Computed values

crystal & symmetry & system & method & result \\
\hline
rock salt scandium monoselenide & Fm$\bar{3}$m, cubic & Na atom occupying a Sc lattice site, 1 in 16 & r2SCAN & density of electronic states g(E) within roughly 0.4 eV on either side of the Fermi level 0.572 states/eV per atom \\
LaYRh$_2$Ge$_4$ & C2/m, monoclinic & neutral Ge self-interstitial, 32-atom cell & r2SCAN+SOC & density of electronic states g(E) within roughly 0.4 eV on either side of the Fermi level 0.324 states/eV per atom \\
Pt2AuCu9 & P4/mmm & - & v2-sregTM & density of electronic states g(E) within roughly 0.4 eV on either side of the Fermi level 0.330 states/eV per atom \\
Sc2MoAl3 & R-3m & neutral Mo-on-Sc antisite, 24-atom cell & PBEsol & density of electronic states g(E) within roughly 0.4 eV on either side of the Fermi level 0.738 states/eV per atom \\
ZrMoCN & P3, trigonal & - & HSE12s & density of electronic states g(E) within roughly 0.4 eV on either side of the Fermi level 0.367 states/eV per atom \\
CsUCuS$_3$ & Cmcm, orthorhombic & As atom occupying a S lattice site (6-fold site), 1 in 18 & SOGGA & density of electronic states g(E) within roughly 0.4 eV on either side of the Fermi level 0.917 states/eV per atom; spin polarisation near the Fermi level 95.39 %; total spin magnetic moment of the cell 11 μ_B; largest single-site spin moment (m$_{max}$) 1.915 μ_B \\
Sr3Pd4Bi2Sb2 & P-3m1 & - & HISS & density of electronic states g(E) within roughly 0.4 eV on either side of the Fermi level 0.249 states/eV per atom \\
monoclinic BaBiO3 & C2/m & C substituting for O (3-fold site), 8.33% C & PBEsol & density of electronic states g(E) within roughly 0.4 eV on either side of the Fermi level 0.191 states/eV per atom \\
Ta$_4$VSi & Amm2, orthorhombic & - & r2SCAN & density of electronic states g(E) within roughly 0.4 eV on either side of the Fermi level 0.831 states/eV per atom; formation energy referenced to the Cmmm phases of V$_5$Si and Ta$_5$Si 20.81 meV/atom \\
Ru$_2$Cl$_5$I & Amm2, orthorhombic & Sn atom occupying a Ru lattice site, 1 in 8 & r2SCAN+rVV10 & density of electronic states g(E) within roughly 0.4 eV on either side of the Fermi level 0.577 states/eV per atom \\
Co2AlSi2 & P-3m1 & Ti substituting for Al, 1 in 6 & HSEsol & density of electronic states g(E) within roughly 0.4 eV on either side of the Fermi level 0.227 states/eV per atom \\
Ti$_8$CN$_4$ & R$\bar{3}$m, rhombohedral & neutral N vacancy (site 2 of 2), 26-atom cell & r2SCAN & density of electronic states g(E) within roughly 0.4 eV on either side of the Fermi level 0.588 states/eV per atom \\
Al5N4As & Cm & O substituting for N (site 1 of 2), 1 in 12 & r2SCAN+SOC & density of electronic states g(E) within roughly 0.4 eV on either side of the Fermi level 0.062 states/eV per atom \\
MoNiAs & P$\bar{6}$2m, hexagonal & Pb atom occupying an As lattice site (3-fold site), 1 in 9 & PBEsol & density of electronic states g(E) within roughly 0.4 eV on either side of the Fermi level 0.739 states/eV per atom \\
GdNi$_2$Al$_5$ & C2/m, monoclinic & - & PBEsol & density of electronic states g(E) within roughly 0.4 eV on either side of the Fermi level 0.438 states/eV per atom; spin polarisation near the Fermi level -21.49 %; largest single-site spin moment (m$_{max}$) 6.789 μ_B \\
Ti$_{10}$CuSb$_5$ & C2, monoclinic & W atom occupying a Ti lattice site (6-fold site), 1 in 20 & BEEF-vdW & density of electronic states g(E) within roughly 0.4 eV on either side of the Fermi level 0.956 states/eV per atom \\
HfPt$_4$S$_2$Se$_8$ & P$\bar{3}$m1, trigonal & - & rVV10 & density of electronic states g(E) within roughly 0.4 eV on either side of the Fermi level 0.227 states/eV per atom \\
TiCu$_2$Ge & P4/mmm, tetragonal & - & LDA (VWN) & density of electronic states g(E) within roughly 0.4 eV on either side of the Fermi level 0.591 states/eV per atom \\
Y3AsSb2 & Fmmm & - & AM05 & density of electronic states g(E) within roughly 0.4 eV on either side of the Fermi level 0.136 states/eV per atom \\
MgNi & P6$_3$/mmc, hexagonal & neutral C interstitial, 36-atom cell & HISS & density of electronic states g(E) within roughly 0.4 eV on either side of the Fermi level 0.358 states/eV per atom \\
Sn$_3$Bi$_6$Sb$_2$As & C2/m, monoclinic & - & optPBE-vdW & density of electronic states g(E) within roughly 0.4 eV on either side of the Fermi level 0.587 states/eV per atom \\
LaAg$_2$SnGe & I4mm, tetragonal & - & PBEsol & density of electronic states g(E) within roughly 0.4 eV on either side of the Fermi level 0.279 states/eV per atom \\
Cu3In & P63/mmc & Hg substituting for In, 1 in 6 & HSE06 & density of electronic states g(E) within roughly 0.4 eV on either side of the Fermi level 0.231 states/eV per atom \\
Pt2STe3 & C2/m & - & r2SCAN+D3(BJ) & density of electronic states g(E) within roughly 0.4 eV on either side of the Fermi level 0.234 states/eV per atom \\